First-principles data

formula; space group; case; measured; functional; remark; result
tetragonal SnAg2BeSe4; I-4; -; -; DFT (PBEsol); -; enthalpy of formation -0.34 eV per atom
orthorhombic PbCsI3; Cmcm; -; -; HSE06 hybrid DFT; -; computed energy gap 3.09 eV
trigonal ZnCa2O3; P-3m1; -; -; evGW0@r²SCAN; -; computed energy gap 5.33 eV
Sn3Zr2SSe9; P3m1; +3% uniaxial strain along [11-20], other dimensions held; -; PET-MAD-S 1.6+D3(BJ) (machine-learned potential); -; "elastic strain energy 7.685 meV atom⁻¹; σ (uniaxial, tension positive) 3.091 GPa"
hexagonal AgK2; P6/mmm; -; -; MACE-MPA-0 (machine-learned potential); -; enthalpy of formation 0.18 eV per atom
rhombohedral Al4B3P3As4; R3m; -; -; revPBE0; -; computed energy gap 2.02 eV
wurtzite MgSe; P63mc; -2.25% uniaxial strain along [11-20], other dimensions held; unstrained MgSe (zincblende, F-43m): band gap 4.0 eV; GLLB-SC; -; computed lowest direct band-gap energy E_dir 5.106 eV
monoclinic AgCuRb4P2; Cm; -; -; r2SCAN meta-GGA; doubtful; direction-averaged hole mass mh (harmonic mean) 2.029 mₑ
tetragonal TaSrNO2; P4mm; -; -; TASK; -; electron band mass 0.53 mₑ
triclinic C6H23N3NiO7S; P-1; -; -; vdW-DF-cx; doubtful: it includes the strain energy of another functional's geometry; enthalpy of formation -0.58 eV per atom
OsBi6O12; R-3; -; -; MVS; -; average DOS within approximately ±0.4 eV of the Fermi level 0.292 states/eV per atom
Y2C3; I-43d; at 4 GPa; -; r2SCAN meta-GGA; -; average DOS within approximately ±0.4 eV of the Fermi level 0.335 states/eV per atom
monoclinic Pb4AgAuNi2; P2/m; -; -; DFT (PBEsol); -; bulk modulus K 81 GPa
tetragonal RuMoNb2; P4/mmm; -; -; OFR2; -; volume per atom 16.0 Å3/atom
cubic InRhRuTi; F-43m; -; -; HSE06 hybrid DFT; -; enthalpy of formation -0.82 eV per atom
cubic ordered W0.25Mo0.75; Fm-3m; at 5 GPa; -; r2SCAN meta-GGA; -; volume per atom 15.4 Å3/atom